First-principles data

Compound	Space group	Theory	Surface energy per unit area [J/m2]
(10-14) ScYN2 surface	R-3m, No. 166	r2SCAN	1.16